First-principles data

Q: What does r²SCAN give for HfVB2 in Amm2?
A: The stiffness coefficient c$_{11}$ is 522 GPa, the stiffness coefficient c$_{12}$ is 84.7 GPa, the stiffness coefficient c$_{13}$ is 107 GPa, the stiffness coefficient c$_{22}$ is 406 GPa, the stiffness coefficient c$_{23}$ is 139 GPa and the stiffness coefficient c$_{33}$ is 384 GPa.

Task: estimate the r²SCAN result for Ag$_3$Al$_8$Ba$_3$ in Immm.
Answer: stiffness coefficient c$_{11}$ 107 GPa, stiffness coefficient c$_{12}$ 38.1 GPa, stiffness coefficient c$_{13}$ 31.7 GPa, stiffness coefficient c$_{22}$ 63.8 GPa, stiffness coefficient c$_{23}$ 13.5 GPa and stiffness coefficient c$_{33}$ 123 GPa

Q: What does r²SCAN+rVV10 give for ordered Hg$_{0.5}$Cd$_{0.5}$Te in Cm?
A: The stiffness coefficient c$_{46}$ is -0.4 GPa.

Task: estimate the r²SCAN result for C$_3$Ca$_4$N$_2$Ni$_3$ in C2/m.
Answer: stiffness coefficient c$_{46}$ -1.2 GPa